[r2SCAN meta-GGA] suolunite (Ca2Si2O5(OH)2·H2O) (Fdd2, #43): Ca-projected ⟨ωph⟩ = 212 cm⁻¹, H-projected ⟨ωph⟩ = 1652 cm⁻¹, Si-projected ⟨ωph⟩ = 591 cm⁻¹, O-projected ⟨ωph⟩ = 467 cm⁻¹
[r2SCAN meta-GGA] SrPtF6 (P-31c, #163) (remark: without LO-TO splitting): highest optical phonon frequency at Γ = 633 cm⁻¹
[r2SCAN meta-GGA] LaCuW2O8 (P-1, #2): frequency of the highest polar LO mode = 953 cm⁻¹
[r2SCAN meta-GGA] Ba2SrBN3 (P4/mmm, #123) (remark: has imaginary modes): phonon ω_min (imaginary modes negative) = -126 cm⁻¹, maximum phonon frequency = 1713 cm⁻¹, frequency of the highest longitudinal optical (LO) mode at the Γ point = 1711 cm⁻¹
[r2SCAN meta-GGA] CaAu (Cmcm, #63): plasma frequency ωp = 4.9 eV, ⟨v_F²⟩^(1/2) = 0.58 ×10⁶ m/s, logarithmic average phonon frequency ω_log = 9.1 meV, coupling-weighted RMS phonon energy = 13 meV, λ⟨ω²⟩ = 58 meV², energy below which phonons contribute 50% of the EPC constant λ = 7.8 meV
[r2SCAN+rVV10] rock-salt SrSe (Fm-3m): Sr-projected ⟨ωph⟩ = 117 cm⁻¹, Se-projected ⟨ωph⟩ = 123 cm⁻¹
[r2SCAN+U] GaZrMoO6 (P42nm, #102): maximum phonon frequency = 818 cm⁻¹, DOS-weighted average phonon frequency ωav = 370 cm⁻¹, Debye temperature from the first moment of the phonon density of states = 709 K, widest gap in the phonon density of states = 40 cm⁻¹, zero-point vibrational energy = 68.7 meV atom⁻¹, cv at 298 K = 0.481 J/g·K
[r2SCAN meta-GGA] stenonite (Sr2Al(CO3)F5): vibrational free energy F_vib at T = 50 K = 75 meV atom⁻¹, vibrational free energy F_vib at T = 100 K = 73 meV atom⁻¹, vibrational free energy F_vib at T = 200 K = 63 meV atom⁻¹, vibrational free energy F_vib at T = 298 K = 45 meV atom⁻¹, vibrational free energy F_vib at T = 600 K = -45 meV atom⁻¹, vibrational free energy F_vib at T = 1000 K = -217 meV atom⁻¹